First-principles data

r2SCAN+D3(BJ) run on Hf4SSe3Te4 [Cm] finished: volume per atom = 27.8 A^3/atom
PET-MAD-S 1.6 (machine-learned potential) run on BaSrBiCl [Cm] finished: volume per atom = 38.8 A^3/atom
HSE03+SOC run on Bi3O4Se2Y [Amm2] finished: volume per atom = 18.3 A^3/atom
r²SCAN run on As2Ca2KRb [P4mm] finished: volume per atom = 34.3 A^3/atom
r²SCAN run on Mn3P4Sc2Ti3 [Pmm2] (remark: doubtful) finished: volume per atom = 15.0 A^3/atom
GGA-PBEsol run on Ti8V4PdAu3 [Cm] finished: volume per atom = 15.1 A^3/atom
PET-OMat-S (machine-learned potential) run on Fe3CoPt4 [P4/mmm] finished: volume per atom = 13.9 A^3/atom
r2SCAN+SOC run on AgAu2Cu2Pd2 [C2/m] finished: volume per atom = 15.0 A^3/atom